Formula & Space group & Case & Method & Remark & Substitution energy [eV] \\
\hline
WPd$_{12}$ & #204 & $\mathrm{Au_{Pd}}$ defect, 1-in-24 replacement & DFT-r2SCAN & - & -0.09 \\
FePtPd$_{2}$Ni$_{4}$ & #47 & $\mathrm{Au_{Ni}}$ defect (next to 4 Ni, 4 Pd and 4 Pt), 1-in-16 replacement & PET-OMat-S (machine-learned potential) & - & 0.32 \\
Zr5Si3 & P-31m & Ge substituting for Si, 1 in 18 & DFT-PBEsol & - & 0.02 \\
mercury(II) selenide & #136 & $\mathrm{Ag_{Hg}}$ defect, 1-in-16 replacement & DFT-r2SCAN & - & 0.84 \\
FeAl$_{6}$ & #63 & $\mathrm{Na_{Al}}$ defect (site 2 of 3), 1-in-24 replacement & DFT-PBEsol & - & 1.42 \\
Sc$_{4}$Ru$_{2}$ZnGa & #166 & $\mathrm{Sn_{Zn}}$ defect, 1-in-4 replacement & r²SCAN+D3(BJ)-ATM & - & -0.26 \\
Sb2SeTe2 & P-1 & As substituting for Se (6-fold site), 1 in 6 & PET-MAD-S 1.6+D3(BJ) (machine-learned potential) & - & 0.85 \\
Sc2C & P-3m1 & Ag substituting for Sc, 1 in 18 & DFT-HSE06 & - & 1.76 \\
TiV$_{5}$Pd$_{2}$ & #115 & $\mathrm{Ta_{Ti}}$ defect, 1-in-4 replacement & DFT-HSE06 & - & 0.47 \\
Ti2TaNbC4 & P4mm & Hf substituting for Ti (site 1 of 2), 1 in 8 & PET-MAD-S 1.6 (machine-learned potential) & - & -0.01 \\
chalcopyrite magnesium silicon diphosphide & - & $\mathrm{In_{Mg}}$ defect, 1-in-10 replacement & DFT-PBEsol & - & 1.62 \\
Hf3Sn2S2Se8 & P-3m1 & Pb substituting for Sn, 1 in 6 & HSE06+D3(BJ) & doubtful: it includes the strain energy of another functional's geometry & 1.40 \\
VMnRuZn & #216 & $\mathrm{Pd_{Ru}}$ defect, 1-in-8 replacement & DFT-PBEsol & doubtful & -0.35 \\
beta′-Mg$_{9}$Si$_{5}$ & - & $\mathrm{Li_{Mg}}$ defect (4-fold site), 1-in-18 replacement & SevenNet-l3i5 (machine-learned potential) & - & -0.44 \\
ζ′-Au$_{5}$Sn & - & $\mathrm{Ga_{Au}}$ defect (next to 9 Au and 3 Sn), 1-in-20 replacement & AM05 & doubtful: it includes the strain energy of another functional's geometry & -0.14 \\
MgPd$_{5}$ & #155 & $\mathrm{Ag_{Pd}}$ defect (next to 2 Mg and 10 Pd), 1-in-20 replacement & DFT-r2SCAN & - & 0.04 \\
Pb2CdS2Se & I4/mmm & Bi substituting for Pb, 1 in 10 & BEEF-vdW & doubtful: it includes the strain energy of another functional's geometry & 0.84 \\
cubic perovskite barium zirconium oxide & - & $\mathrm{Na_{Ba}}$ defect, 1-in-8 replacement & DFT-r2SCAN & - & 5.23 \\
wurtzite indium monoarsenide & - & $\mathrm{Cr_{In}}$ defect, 1-in-18 replacement & PET-OMat-S (machine-learned potential) & - & 1.39 \\
Sc$_{5}$Si$_{2}$Sb & #69 & $\mathrm{Ta_{Sc}}$ defect (4-fold site), 1-in-20 replacement & DFT-HSE06 & - & 0.47 \\
PbSnS$_{2}$ & #14 & $\mathrm{In_{Pb}}$ defect, 1-in-8 replacement & rVV10 & - & 0.64 \\
Ag2CdSiS4 & Pmn21 & Ge substituting for Si, 1 in 4 & PET-OMat-S (machine-learned potential) & - & 0.93 \\
Pb$_{2}$SSe & #6 & $\mathrm{Te_{S}}$ defect (site 1 of 3), 1-in-12 replacement & SevenNet-l3i5 (machine-learned potential) & - & 0.32 \\
TiW$_{2}$ & #227 & $\mathrm{Hf_{Ti}}$ defect, 1-in-8 replacement & DFT (LDA) & doubtful: it includes the strain energy of another functional's geometry & -0.60 \\
Ti$_{3}$Ni$_{2}$Au$_{3}$ & #189 & $\mathrm{Ta_{Ti}}$ defect, 1-in-9 replacement & optB88-vdW & doubtful: it includes the strain energy of another functional's geometry & 0.95 \\
TaCr$_{2}$ & #227 & $\mathrm{Mn_{Ta}}$ defect, 1-in-8 replacement & LAK & doubtful: it includes the strain energy of another functional's geometry & 0.88 \\
Ta$_{3}$WCo$_{8}$ & #156 & $\mathrm{Ti_{Ta}}$ defect (next to 12 Co, 1 Ta and 3 W), 1-in-9 replacement & SG4 & doubtful: it includes the strain energy of another functional's geometry & -0.10 \\
Sc$_{3}$In$_{5}$ & #65 & $\mathrm{Ga_{In}}$ defect (site 3 of 3), 1-in-20 replacement & DFT-r2SCAN & - & 0.04 \\
Heusler TiCu$_{2}$Al & - & $\mathrm{Nb_{Ti}}$ defect, 1-in-8 replacement & PET-OMAD-S (machine-learned potential) & - & 0.86 \\
HfZr2TiSe8 & P3m1 & In substituting for Zr (site 1 of 2), 1 in 8 & rVV10 & - & 3.61 \\
Sr$_{2}$CaRuO$_{6}$ & #14 & $\mathrm{Bi_{Ru}}$ defect, 1-in-4 replacement & DFT-HSE06 & doubtful: it includes the strain energy of another functional's geometry & 1.47 \\
In$_{2}$Ga$_{5}$P$_{2}$As$_{5}$ & #1 & $\mathrm{Al_{In}}$ defect (next to 4 As), 1-in-4 replacement & PET-MAD-S 1.6+D3(BJ) (machine-learned potential) & - & -0.54 \\